First-principles data

* cubic Cs<sub>3</sub>FO<sub>4</sub>Te (P-43m), ε<sub>biax</sub> = +3% in the (111) plane: DFT-PBEsol average volume per atom 26.6 Å^3/atom
* Li2CaOTe (P4/mmm): DFT-HSE06 average volume per atom 17.4 Å^3/atom